Zn3PI3 (No. 144), temperature: 300 | Boltzmann equation in r²SCAN+rVV10 | BTE-calculated mean phonon thermal conductivity κph at 300 K using the r²SCAN functional: 1.29 W m⁻¹ K⁻¹ | smallest principal value of the lattice thermal conductivity tensor at 300 K from the Boltzmann transport equation with r²SCAN: 1.20 W m⁻¹ K⁻¹ | ratio of maximum to minimum directional lattice thermal conductivity at 300 K from the Boltzmann transport equation with the r2SCAN functional: 1.11 | average frequency-normalised phonon broadening at 300 K from r2SCAN including dispersion interactions: 2.3 % | coherence fraction κC/(κP + κC) at 300 K in vdW-corrected r2SCAN: 10 %
Rb2O2H(OH)·H2O (Pm) | HSE06 hybrid DFT | calculated lowest direct bandgap: 4.85 eV
DyMgCu4 (No. 216) | GGA-PBEsol | direction-averaged CLTE (PBEsol, full QHA, T = 300 K): 15.9 ppm/°C | fraction of the positive thermal expansion canceled by negative-Grüneisen modes at 300 K (PBEsol): 0.0 % | mean linear CTE mismatch vs 21 × 10⁻⁶/K at 300 K (PBEsol): 6.3 ppm/°C
CoSc3O6 (No. 146) | the Bethe-Salpeter equation (on r²SCAN's bands) | BSE-calculated electron–hole binding energy of the lowest-lying spin-singlet exciton: 1.935 eV | exciton singlet–triplet splitting: 669.1 meV